First-principles data

Task: estimate the SevenNet-l3i5 (machine-learned potential) result for SrMg2N2 (P4mm).
Answer: shear modulus (Hill average) 20.03 GPa, Young's modulus (Hill average) 54.74 GPa, elastic constant C11 150.3 GPa, elastic constant C12 19.52 GPa, elastic constant C13 37.02 GPa and elastic constant C33 127.5 GPa

Q: What does MACE-MPA-0 (machine-learned potential) give for Hf2SiN4 (Fd-3m)?
A: The shear modulus (Hill average) is 149.2 GPa, the Young's modulus (Hill average) is 375.5 GPa, the elastic constant C11 is 439.9 GPa, the elastic constant C12 is 168.1 GPa, the elastic constant C44 is 158.9 GPa and the Poisson's ratio (Hill average) is 0.258.

Q: What does PBE give for HgZnSeTe (P3m1) (remark: doubtful)?
A: The shear modulus (Hill average) is 16.10 GPa, the Young's modulus (Hill average) is 43.20 GPa, the elastic constant C11 is 63.56 GPa, the elastic constant C12 is 36.80 GPa, the elastic constant C13 is 31.14 GPa and the elastic constant C33 is 86.61 GPa.

Task: estimate the PBE result for inverse spinel MgGa2O4 (Imma).
Answer: shear modulus (Hill average) 89.35 GPa, Young's modulus (Hill average) 228.1 GPa, Poisson's ratio (Hill average) 0.277, longitudinal speed of sound in a polycrystal 7.500 km/s and transverse speed of sound in a polycrystal 4.169 km/s